monoclinic Li2CuTiO4 (No. 12) by derived from displacements and Berry phases for the dielectric response (r2SCAN+U) => frequency of the softest polar mode 108 1/cm
monoclinic ordered Rb0.5K0.5BaTiNbO6 (No. 6) by DFT (r2SCAN) => K0 110 GPa